* tetragonal Fe₄GeSiB₂ [I4/mcm, #140]: DFT (r2SCAN) ΔH_f -0.06 eV atom⁻¹